Calculated properties

Crystal & Symmetry & Case & Theory & Result \\
\hline
Hf$_{2}$TiC$_{3}$ (hafnium titanium carbide) & I4/mmm & carbon-site nitrogen (N$_{\mathrm{C}}$) (next to 5 Hf and 1 Ti), 1 out of 15 & DFT (PBEsol) & substitutional energy -2.33 eV \\
zinc-blende aluminium arsenide & F$\bar{4}$3m & (110) face, 10.1 Å thick film & PET-OMAD-S (machine-learned potential) & surface energy γ 0.78 J m⁻² \\
TiTaNbC3 & Imm2 & neutral C vacancy (site 2 of 3), 30-atom cell & DFT (PBE) & density of states within about 0.4 eV of the Fermi energy 0.307 states/eV per atom \\
Ti$_{3}$CN$_{2}$ & C2/m & (100) face, 4.5 Å thick film & PET-MAD-S 1.6 (machine-learned potential) & surface energy γ 3.80 J m⁻² \\